DFT results

crystal  symmetry  case  method  theoretical widest gap in the density of states around E_F [eV]  theoretical E_LUMO − E_HOMO [eV]
K2NiF4-type Ca2SiO4  I4/mmm  Zr substituting for Ca, 1 in 10  RS-DDH  4.475  2.451